Simulation summary

Within transition-state theory on optB88-vdW//r²SCAN+rVV10, the reaction HfCp(NMe2)3 → Hf(C5H5)(NMe2)2* + NMe2* (HfCp(NMe2)3 = (cyclopentadienyl)tris(dimethylamido)hafnium) at a full inhibitor layer of pyridine (bound by pyridine → pyridine*; 2.5 per nm²) on clean Ru(0001) (1.57 nm² periodic slab, gas held at 10 Pa) (remark: not checked against measurements; the inhibitors move aside, over an unknown barrier; with estimated vibrations) is found to have a log10 of the rate constant of the reaction from the adsorbed state in s⁻¹ (250 °C) of -5.7.